Calculations on GaPtZr in P6₃/mmc with LDA yield a density of states within about 0.2 eV of the Fermi level of 0.599 states/eV per atom.

Calculations on Mg4RhCu in I422 with optB88-vdW yield a density of states within about 0.2 eV of the Fermi level of 0.239 states/eV per atom.

Calculations on C15 Co₂Yb ((001) biaxial strain, ε∥ = +3%, ε⊥ = 0) with PBEsol yield a density of states within about 0.2 eV of the Fermi level of 1.897 states/eV per atom, a spin polarisation near the Fermi level of -80.85 %, a largest spin moment on one atom of 1.426 μB, an energy relative to the unstrained cell of 20.52 meV/atom and a mean in-plane stress, positive in tension of 7.183 GPa.

Calculations on Ca₂CuO₃ in Immm (with the lattice vectors of Sr₂CuO₃) with SCAN yield a density of states within about 0.2 eV of the Fermi level of 0.127 states/eV per atom.